{"compound": "unsupported (011) nanosheet comprising 8 cationic layers of m-HfO2 (P21/c)", "system": "-1.5% in-plane biaxial strain, unpassivated", "method": "r2SCAN+rVV10", "remark": "not checked against measurements", "average bond length d_avg of surface O coordinated to 2 metal atoms [Å]": 2.00, "average q_Bader of surface O bound to 2 cations [e]": -1.25, "average bond length d_avg of surface O coordinated to 3 metal atoms [Å]": 2.10, "average q_Bader of surface O bound to 3 cations [e]": -1.32}
{"compound": "free-standing slab model of the anatase (I41/amd) TiO2 (001) surface containing 6 cation layers", "system": "2×2 in-plane cell, 2 excess O bonded as peroxide on each of the two surfaces per 57 Å²", "method": "r2SCAN+rVV10", "remark": "not checked against measurements", "average bond length d_avg of surface O coordinated to 2 metal atoms [Å]": 1.84, "average q_Bader of surface O bound to 2 cations [e]": -1.10, "average bond length d_avg of surface O coordinated to 3 metal atoms [Å]": 1.94, "average q_Bader of surface O bound to 3 cations [e]": -1.19, "mean bond length of peroxide O bound to 1 cation (at the surface) [Å]": 1.88, "mean Bader charge of peroxide O bound to 1 cation (at the surface) [e]": -0.46}